Calculated properties

compound  symmetry  method  remark  volume [Å³/atom]
tetragonal MoPt₃  P4/mmm  LDA  -  14.7
Ca2AgGa  P4/mmm  PBEsol  -  23.8
orthorhombic Cd₃ZnTe₄  Amm2  rev-vdW-DF2  -  33.6
orthorhombic TaWCo₄  Cmmm  PET-OMat-S (machine-learned potential)  -  12.8
orthorhombic BiCuO₄  Cmmm  HISS  doubtful: it relaxed to a cell whose proportions differ from the given one's by over 8%  11.1
TiIn  P4/mmm  HSE06  -  18.8
Au3SbSe4  P-43m  PBEsol  -  22.1
rhombohedral Ba₂PdGa  R3m  HSE06  -  39.5